HSE06 on r2SCAN geometries predicts that an O atom (bonded to 1 In and 3 Zn; 3.74 Å from the defect) at an O vacancy (charge +2; the missing O was bonded to 1 In and 3 Zn; nearest metals Zn at 1.8 Å, Zn at 2.0 Å, In at 2.7 Å, Zn at 2.7 Å and In at 3.3 Å) in In-Zn-O in the amorphous phase (In:Zn at. ratio 2:1) (remark: such values missed their lab check; a learned potential made the glass) has a ¹⁷O QCC (C_Q) of -2.74 MHz. LAK on r2SCAN geometries gives an O atom (bonded to 3 In and 1 Ga; 3.58 Å from the defect) at interstitial H (charge +1; as a hydroxyl; nearest metals Ga at 2.2 Å, Ga at 2.5 Å, In at 2.7 Å, In at 2.8 Å and Ga at 2.8 Å) in In-Ga-O in the amorphous phase (In:Ga at. ratio 2:1) (remark: such values missed their lab check; a learned potential made the glass) a ¹⁷O QCC (C_Q) of -3.57 MHz. LAK on r2SCAN geometries gives an O atom (bonded to 1 In and 2 Zn; to 2 In and 2 Zn without the defect; 3.66 Å from the defect) at an O vacancy (charge +2; the missing O was bonded to 2 In and 2 Zn; nearest metals Zn at 2.3 Å, In at 2.3 Å, In at 2.4 Å, Zn at 2.9 Å and Zn at 3.2 Å) in amorphous In-Ga-Zn-O (In:Ga:Zn = 1:1:2) (remark: such values missed their lab check; a learned potential made the glass; includes a lasting rearrangement of the glass) a ¹⁷O QCC (C_Q) of -2.76 MHz. LAK on r2SCAN geometries predicts that an O atom (bonded to 2 Ga and 1 Zn; to 2 Ga without the defect; 3.97 Å from the defect) at interstitial H (charge +1; as a hydroxyl; nearest metals Ga at 2.3 Å, Zn at 2.6 Å, Zn at 2.6 Å, Ga at 3.1 Å and Zn at 3.1 Å) in Ga-Zn-O in the amorphous phase (Ga:Zn at. ratio 2:1) (remark: such values missed their lab check; a learned potential made the glass) has a ¹⁷O QCC (C_Q) of 4.89 MHz. LAK on r2SCAN geometries predicts that an O atom (bonded to 1 Ga and 3 Zn; to 1 Ga and 2 Zn without the defect; 3.43 Å from the defect) at interstitial H (charge -1; as a hydroxyl; nearest metals In at 2.7 Å, Zn at 2.7 Å, Ga at 2.8 Å, Zn at 2.8 Å and Zn at 3.3 Å) in amorphous In-Ga-Zn-O (In:Ga:Zn = 5:1:6) (remark: such values missed their lab check; a learned potential made the glass; it may ionize in a larger cell; metals trap two of the electrons, and in HSE06 such forms are almost never as stable as charge +1; the sign means little, as η is near 1) has a ¹⁷O QCC (C_Q) of -2.98 MHz. HSE06 on r2SCAN geometries predicts that an O atom (neighbours Zn at 1.96 Å (which has 4 O), Zn at 2.01 Å (5 O), Zn at 2.06 Å (5 O), In at 2.11 Å (4 O); 2.49 Å from the defect) at interstitial H (charge -1; as H on metal; nearest metals Zn at 1.7 Å, In at 1.9 Å, Zn at 2.7 Å, Zn at 2.8 Å and Zn at 3.0 Å) in In-Zn-O in the amorphous phase (In:Zn at. ratio 1:5) (remark: such values missed their lab check; a learned potential made the glass; usually not the lowest form at this charge; includes a lasting rearrangement of the glass) has a ¹⁷O QCC (C_Q) of 3.70 MHz and a quadrupolar asymmetry of 0.71. r2SCAN meta-GGA predicts that an O atom (bonded to 4 Ga at 1.91 to 2.28 Å) in Ga<sub>2</sub>O<sub>3</sub> in the amorphous phase (pristine, quenched model 6) (remark: such values missed their lab check; a learned potential made the glass) has a ¹⁷O QCC (C_Q) of 3.87 MHz and a quadrupolar asymmetry of 0.83. LAK on r2SCAN geometries predicts that an O atom (bonded to 4 In; 3.48 Å from the defect) at an O vacancy holding one H (charge -1; as H on metal; the missing O was bonded to 4 In; nearest metals In at 2.0 Å, In at 2.3 Å, In at 2.3 Å, In at 2.3 Å and In at 3.6 Å) in In-Ga-O in the amorphous phase (In:Ga at. ratio 3:1) (remark: such values missed their lab check; a learned potential made the glass; it may ionize in a larger cell; metals trap two of the electrons, and in HSE06 such forms are almost never as stable as charge +1) has a ¹⁷O QCC (C_Q) of -2.35 MHz. LAK on r2SCAN geometries predicts that an O atom (bonded to 1 In and 2 Ga; 3.27 Å from the defect) at an O vacancy (charge 0; the missing O was bonded to 2 Ga and 1 Zn; nearest metals Ga at 0.9 Å, Ga at 2.0 Å, Zn at 2.2 Å, Zn at 2.9 Å and Ga at 3.2 Å) in amorphous In-Ga-Zn-O (In:Ga:Zn = 2:3:1) (remark: such values missed their lab check; a learned potential made the glass; includes a lasting rearrangement of the glass) has a ¹⁷O QCC (C_Q) of 4.52 MHz. HSE06 on r2SCAN geometries predicts that an O atom (bonded to 2 In and 1 Zn; 3.20 Å from the defect) at an O vacancy (charge +2; the missing O was bonded to 4 Zn; nearest metals Zn at 1.9 Å, Zn at 2.1 Å, Zn at 2.4 Å, Zn at 2.9 Å and Zn at 2.9 Å) in In-Zn-O in the amorphous phase (In:Zn at. ratio 1:3) (remark: such values missed their lab check; a learned potential made the glass) has a ¹⁷O QCC (C_Q) of 5.39 MHz. r2SCAN meta-GGA predicts that an O atom (bonded to 1 In, 2 Ga and 1 Zn; to 1 In and 2 Ga without the defect; 3.30 Å from the defect) at an O vacancy (charge +2; the missing O was bonded to 1 In and 2 Ga; nearest metals Ga at 2.4 Å, In at 2.5 Å, Ga at 2.5 Å, Zn at 2.9 Å and Zn at 3.3 Å) in amorphous In-Ga-Zn-O (In:Ga:Zn = 1:3:2) (remark: such values missed their lab check; a learned potential made the glass) has a ¹⁷O QCC (C_Q) of -2.97 MHz and a quadrupolar asymmetry of 0.28. LAK on r2SCAN geometries predicts that an O atom (bonded to 1 In and 2 Ga; 3.11 Å from the defect) at an O vacancy (charge 0; the missing O was bonded to 1 In and 2 Ga; nearest metals Ga at 1.5 Å, Ga at 1.7 Å, In at 2.7 Å, Ga at 3.3 Å and Zn at 3.6 Å) in amorphous In-Ga-Zn-O (In:Ga:Zn = 3:2:1) (remark: such values missed their lab check; a learned potential made the glass; the sign means little, as η is near 1) has a ¹⁷O QCC (C_Q) of 4.12 MHz. HSE06 on r2SCAN geometries predicts that an O atom (bonded to 3 In; 3.28 Å from the defect) at an O vacancy holding two H (charge +2; as one H on metal and a hydroxyl; the missing O was bonded to 3 In; nearest metals In at 2.2 Å, In at 2.3 Å, In at 2.4 Å, In at 3.2 Å and In at 3.2 Å) in amorphous In2O3 (remark: such values missed their lab check; a learned potential made the glass) has a ¹⁷O QCC (C_Q) of 3.09 MHz. r2SCAN meta-GGA predicts that an O atom (bonded to 4 In; 3.92 Å from the defect) at an O vacancy (charge +2; the missing O was bonded to 4 In; nearest metals In at 2.3 Å, In at 2.7 Å, In at 2.7 Å, In at 2.9 Å and In at 3.5 Å) in In-Zn-O in the amorphous phase (In:Zn at. ratio 5:1) (remark: such values missed their lab check; a learned potential made the glass; includes a lasting rearrangement of the glass) has a ¹⁷O QCC (C_Q) of -2.20 MHz and a quadrupolar asymmetry of 0.22. LAK on r2SCAN geometries gives an O atom (bonded to 1 Ga and 3 Zn; 3.76 Å from the defect) at interstitial H (charge -1; as a hydroxyl; nearest metals Zn at 2.4 Å, Ga at 2.4 Å, In at 2.6 Å, In at 2.8 Å and Zn at 3.0 Å) in amorphous In-Ga-Zn-O (In:Ga:Zn = 2:1:3) (remark: such values missed their lab check; a learned potential made the glass; metals trap two of the electrons, and in HSE06 such forms are almost never as stable as charge +1) a ¹⁷O QCC (C_Q) of 4.12 MHz. LAK on r2SCAN geometries gives an O atom (bonded to 2 Ga and 1 Zn; 2.76 Å from the defect) at an O vacancy with one H 2.4 Å away (charge -1; as H on metal; the missing O was bonded to 3 Ga; the metals nearest to the vacant site are Ga at 1.5 Å, Ga at 1.7 Å, Ga at 2.1 Å, Ga at 3.1 Å and Zn at 3.4 Å) in Ga-Zn-O in the amorphous phase (Ga:Zn at. ratio 5:1) (remark: such values missed their lab check; a learned potential made the glass; metals trap two of the electrons) a ¹⁷O QCC (C_Q) of 4.33 MHz. r2SCAN meta-GGA predicts that an O atom (bonded to 4 Zn; 2.68 Å from the defect) at an O vacancy holding one H (charge +1; as H on metal; the missing O was bonded to 1 In and 3 Zn; nearest metals Zn at 1.7 Å, In at 1.9 Å, Zn at 2.2 Å, Zn at 2.7 Å and In at 3.3 Å) in In-Zn-O in the amorphous phase (In:Zn at. ratio 1:2) (remark: such values missed their lab check; a learned potential made the glass) has a ¹⁷O QCC (C_Q) of 1.87 MHz and a quadrupolar asymmetry of 0.63. LAK on r2SCAN geometries predicts that an O atom (bonded to 3 Ga; 2.59 Å from the defect) at an O vacancy holding two H (charge +2; as one H on metal and a hydroxyl; the missing O was bonded to 1 In and 2 Ga; nearest metals Ga at 1.8 Å, Ga at 1.9 Å, In at 2.3 Å, Ga at 3.1 Å and Ga at 3.3 Å) in In-Ga-O in the amorphous phase (In:Ga at. ratio 1:5) (remark: such values missed their lab check; a learned potential made the glass) has a ¹⁷O QCC (C_Q) of 5.00 MHz. r2SCAN meta-GGA predicts that an O atom (bonded to 2 In and 1 Ga; to 3 In and 1 Ga without the defect; 3.10 Å from the defect) at interstitial H (charge -1; as H on metal; nearest metals In at 1.8 Å, In at 2.8 Å, Zn at 2.9 Å, Ga at 3.2 Å and In at 3.2 Å) in amorphous In-Ga-Zn oxide (In:Ga:Zn = 10:1:1) (remark: such values missed their lab check; a learned potential made the glass; usually not the lowest form at this charge; includes a lasting rearrangement of the glass) has a ¹⁷O QCC (C_Q) of 3.85 MHz and a quadrupolar asymmetry of 0.56. r2SCAN meta-GGA gives an O atom (bonded to 1 In and 2 Ga; 2.89 Å from the defect) at an O vacancy holding one H (charge -1; as H on metal; the missing O was bonded to 2 In and 1 Ga; nearest metals Zn at 1.6 Å, Ga at 1.7 Å, In at 2.3 Å, In at 2.5 Å and In at 3.7 Å) in amorphous In-Ga-Zn-O (In:Ga:Zn = 1:2:1) (remark: such values missed their lab check; a learned potential made the glass; metals trap two of the electrons, and in HSE06 such forms are almost never as stable as charge +1) a ¹⁷O QCC (C_Q) of 5.84 MHz and a quadrupolar asymmetry of 0.73. r2SCAN meta-GGA gives an O atom (bonded to 2 Ga and 1 Zn; 2.93 Å from the defect) at an O vacancy with one H 2.3 Å away (charge -1; as H on metal; the missing O was bonded to 1 In, 1 Ga and 1 Zn; the metals nearest to the vacant site are Ga at 1.6 Å, In at 1.8 Å, Zn at 2.6 Å, Zn at 2.9 Å and Ga at 3.4 Å) in amorphous In-Ga-Zn-O (In:Ga:Zn = 2:1:1) (remark: such values missed their lab check; a learned potential made the glass; metals trap two of the electrons, and in HSE06 such forms are almost never as stable as charge +1) a ¹⁷O QCC (C_Q) of 4.85 MHz and a quadrupolar asymmetry of 0.63. LAK on r2SCAN geometries gives an O atom (bonded to 2 In and 1 Ga; 2.59 Å from the defect) at an O vacancy holding one H (charge -1; as H on metal; the missing O was bonded to 2 In and 1 Ga; nearest metals Ga at 1.5 Å, In at 1.8 Å, In at 2.3 Å, Ga at 3.0 Å and Ga at 3.3 Å) in In-Ga-O in the amorphous phase (In:Ga at. ratio 1:1) (remark: such values missed their lab check; a learned potential made the glass; it may ionize in a larger cell; metals trap two of the electrons, and in HSE06 such forms are almost never as stable as charge +1) a ¹⁷O QCC (C_Q) of 5.27 MHz. HSE06 on r2SCAN geometries predicts that an O atom (bonded to 2 Ga and 1 Zn at 1.87 to 1.95 Å) in Ga-Zn-O in the amorphous phase (Ga:Zn at. ratio 1:1) (pristine, quenched model 8) (remark: such values missed their lab check; a learned potential made the glass) has a ¹⁷O QCC (C_Q) of 5.89 MHz. HSE06 on r2SCAN geometries predicts that an O atom (bonded to 4 Zn; 2.62 Å from the defect) at interstitial H (charge +1; as a hydroxyl; nearest metals Zn at 2.4 Å, Zn at 2.4 Å, Zn at 2.5 Å, Zn at 2.6 Å and Zn at 2.8 Å) in Ga-Zn-O in the amorphous phase (Ga:Zn at. ratio 1:5) (remark: such values missed their lab check; a learned potential made the glass; includes a lasting rearrangement of the glass) has a ¹⁷O QCC (C_Q) of 2.37 MHz. r2SCAN meta-GGA predicts that an O atom (bonded to 3 In; 2.56 Å from the defect) at interstitial H (charge -1; as H on metal; nearest metals Zn at 1.7 Å, Zn at 1.7 Å, In at 3.2 Å, In at 3.2 Å and Zn at 3.5 Å) in amorphous In-Ga-Zn-O (In:Ga:Zn = 2:1:2) (remark: such values missed their lab check; a learned potential made the glass; usually not the lowest form at this charge) has a ¹⁷O QCC (C_Q) of 5.70 MHz and a quadrupolar asymmetry of 0.14. LAK on r2SCAN geometries predicts that an O atom (bonded to 1 In, 1 Ga and 1 Zn; 3.29 Å from the defect) at an O vacancy holding one H (charge -1; as H on metal; the missing O was bonded to 3 In; nearest metals In at 1.7 Å, In at 1.8 Å, In at 2.2 Å, Zn at 3.1 Å and In at 3.2 Å) in InGaZnO<sub>4</sub> in the amorphous phase (remark: such values missed their lab check; a learned potential made the glass; it may ionize in a larger cell; metals trap two of the electrons, and in HSE06 such forms are almost never as stable as charge +1) has a ¹⁷O QCC (C_Q) of 4.04 MHz. HSE06 on r2SCAN geometries gives an O atom (bonded to 2 In, 1 Ga and 1 Zn; to 2 In and 1 Ga without the defect; 3.13 Å from the defect) at an O vacancy holding two H (charge 0; as two H on metals; the missing O was bonded to 1 In, 1 Ga and 2 Zn; nearest metals Ga at 1.6 Å, Zn at 1.9 Å, In at 2.5 Å, Zn at 2.7 Å and Zn at 3.4 Å) in amorphous In-Ga-Zn oxide (In:Ga:Zn = 4:2:3) (remark: such values missed their lab check; a learned potential made the glass) a ¹⁷O QCC (C_Q) of 2.69 MHz. r2SCAN meta-GGA predicts that an O atom (bonded to 2 In and 1 Ga; 2.34 Å from the defect) at an O vacancy holding one H (charge -1; as H on metal; the missing O was bonded to 1 In and 2 Ga; nearest metals Ga at 1.5 Å, In at 1.6 Å, Ga at 2.3 Å, Ga at 3.3 Å and In at 3.4 Å) in In-Ga-O in the amorphous phase (In:Ga at. ratio 1:2) (remark: such values missed their lab check; a learned potential made the glass; metals trap two of the electrons, and in HSE06 such forms are almost never as stable as charge +1) has a ¹⁷O QCC (C_Q) of 5.20 MHz and a quadrupolar asymmetry of 0.32. r2SCAN meta-GGA gives an O atom (bonded to 3 Ga; 2.84 Å from the defect) at an O vacancy (charge 0; the missing O was bonded to 1 In, 2 Ga and 1 Zn; nearest metals Ga at 1.5 Å, Zn at 1.7 Å, Ga at 2.3 Å, In at 2.3 Å and Ga at 3.5 Å) in amorphous In-Ga-Zn-O (In:Ga:Zn = 1:4:1) (remark: such values missed their lab check; a learned potential made the glass) a ¹⁷O QCC (C_Q) of 5.05 MHz and a quadrupolar asymmetry of 0.41.